Computed values

| formula | symmetry | system | method | remark | result |
|---|---|---|---|---|---|
| Ta | Im$\bar{3}$m | Bi$_{\mathrm{Ta}}$ | PBEsol + defect scattering theory | - | residual resistivity in the dilute limit 7.05 μΩ cm per at.% |
| amorphous HfO2 with 6.7 OH per nm² | - | reaction O-[C3H9Si]* + Hf(NMe2)4 → O-Hf(NMe2)3* + [C3H9Si]NMe2 (Hf(NMe2)4 = tetrakis(dimethylamido)hafnium) at a full inhibitor layer of (dimethylamino)trimethylsilane (bound by SiMe3(NMe2) + H* → SiC3H9* + C2H7N; 2.5 per nm²), 1.19 nm² cell | rev-vdW-DF2//r2SCAN+rVV10 | not checked against measurements; one patch of a glass that a learned potential made; other bonds change too | reaction energy (from the separated reactants to the adsorbed products) 0.03 eV; reaction energy (from the separated reactants to the separated products) -0.07 eV |
| gas-phase dissociative electron attachment e⁻ + SiCpCl2 → SiCpCl⁻ (rearranged) + Cl | - | - | PBE0-D3(BJ)//ωB97X-D3(BJ) | not checked against measurements | thermochemical threshold energy at 0 K 2.05 eV |
| amorphous mixed oxide of indium, gallium and zinc in the atomic proportions 1:2:1 | - | O vacancy (charge +1; the missing O was bonded to 3 In; nearest metals In at 2.0 Å, In at 2.2 Å, In at 2.8 Å, Ga at 3.3 Å and Ga at 3.9 Å) | LAK on r2SCAN geometries | not checked against measurements; a learned potential made the glass; this form is never the stable one in HSE06 | standard deviation of the whole ESR pattern from In, Ga and H hyperfine splittings 307.1 mT; standard deviation of the whole ESR pattern from In, Ga and H hyperfine splittings (without the nucleus that adds most) 102.3 mT; participation ratio of the spin (as a share of a cell of about 170 atoms) 0.050 |
| an intermediate of the gas-phase oxidative addition Ir(MeCp) + CH4 → IrH(MeCp)(CH3) | - | triplet, with both the old and the new bonds | r2SCAN-D4//ωB97X-D3(BJ) | not checked against measurements; strong spin-orbit coupling is left out | enthalpy at 298 K relative to the separated reactants -76.2 kJ/mol |
| MgO | Fm-3m | C on O's site, charge +4, atom: O with 1 C at 1.47 Å and 6 Mg at 2.15 to 2.46 Å, 1.5 Å from the defect | HSE06 ΔSCF on r2SCAN geometries | such values missed their lab check | core-level O 1s binding-energy shift (relative to the perfect crystal) 3.77 eV |
| additional molybdenum atom in the amorphous Ta$_{2}$O$_{5}$ matrix | - | mean over cells' lowest sites | PBEsol on r2SCAN geometries | not checked against measurements; a learned potential made the glass | transition level above valence band (+6/+5) 1.59 eV; transition level above valence band (+5/+4) 2.10 eV; transition level above valence band (+4/+1) 2.40 eV; transition level above valence band (+1/0) 3.00 eV |
| ZnInGaO$_{4}$ | R3m | Li$_{\mathrm{In}}$, ordered model, charge -2, no free-carrier scattering, 1e20 defects/cm³, averaged over directions | PBEsol (partly with r2SCAN force constants) + T-matrix and Boltzmann transport | the same calculation in r2SCAN missed its lab check on dopants that give free carriers; the defect's scattering is probably a little low; the real, disordered material conducts heat much less well; rough, as an atom is too loosely held to be harmonic | lattice thermal conductivity at 200 K 28.7 W/(m K); lattice thermal conductivity at 400 K 13.6 W/(m K); lattice thermal conductivity at 600 K 8.93 W/(m K) |
| Pca2₁ Hf$_{0.5}$Zr$_{0.5}$O$_{2}$ with Ga on 9.38% and V on 9.38% of the cation sites | - | stress-free, one quasi-random Hf13Zr13Ga3V3O64 cell | DFT (LDA) | - | mean static permittivity (at fixed strain) 31.5; static permittivity along the long axis a (at fixed strain) 27.4; static permittivity along b (at fixed strain) 33.2; static permittivity along the polar axis c (at fixed strain) 34.0 |
| the reaction Ni(Me-amd)* → Ni* + Me-amd* on Al/Ni-terminated NiAl(110) precovered with 5.3 Al(CH3) per nm² | - | 0.94 nm² cell, Me-amd: N,N'-dimethylacetamidinate | optB88-vdW//rev-vdW-DF2 | the same calculation in rev-vdW-DF2 missed its lab check on clean surfaces' barriers; the saddle has no imaginary mode on a rigid slab | energy of the transition state less that on the clean surface, both relative to the gas 0.36 eV |
| bond scission of adsorbed SiHN(CH$_{3}$)$_{2}$ that gives SiN(CH$_{3}$)$_{2}$* and H* on molybdenum (111) | - | - | harmonic transition-state theory on RPBE//rev-vdW-DF2 | - | log10 of the forward rate constant in s⁻¹ (200 °C) 11.6; log10 of the forward rate constant in s⁻¹ (300 °C) 11.9; log10 of the forward rate constant in s⁻¹ (400 °C) 12.1; log10 of the backward rate constant in s⁻¹ (300 °C, per site at unit coverages) 8.6 |
| unsupported 8-cation-layer (111) slab cleaved from ferroelectric o-Hf$_{0.5}$Zr$_{0.5}$O$_{2}$ (Pca21) | - | polar axis c, Hf and Zr in alternate planes, in-plane lattice relaxed, with areas as cut, bare | r2SCAN+rVV10 | this method missed its lab check | change from the bulk in the spacing between cation layers 7 and 8 (counted from the polarization's positive face) 0.7 % |
| Cr–Tl pair (neutral atoms, isolated) | - | lowest electronic state found, spin-unrestricted | scalar-relativistic Hartree-Fock | unlike r2SCAN's | net number of unpaired spins (0.6 Å apart) 3; net number of unpaired spins (0.7 Å apart) 3; net number of unpaired spins (0.8 Å apart) 3; net number of unpaired spins (0.9 Å apart) 3; net number of unpaired spins (1 Å apart) 3; net number of unpaired spins (1.2 Å apart) 7 |
| the gas-phase dissociative ionization e⁻ + SiF3(NH2) → SiF3⁺ + NH2 + 2 e⁻ | - | - | ωB97M-V//ωB97X-D3(BJ) | not checked against measurements | thermochemical threshold energy at 0 K 14.15 eV |
| Ba-doped tetragonal (P42/nmc) HfO$_{2}$ with Ba on 6.25% of cation sites and compensating vacancies on 3.12% of O sites | - | stress-free, one quasi-random Hf30Ba2O62 cell | DFT-PBEsol | not checked against measurements; the tetragonal cell is distorted, and is tetragonal only on average | mean optical permittivity 5.06 |
| Mo$_{3}$Al | Pm$\bar{3}$n | W$_{\mathrm{Mo}}$ | DFT-PBEsol | not checked against measurements | formation energy relative to that of W's most stable site (extreme Mo-rich limit, where a native defect costs no energy) 0.32 eV; formation energy relative to that of W's most stable site (extreme Al-rich limit, where a native defect costs no energy) 0.00 eV; formation energy relative to that of W's most stable site (chemical potentials midway between their two extremes) 0.00 eV |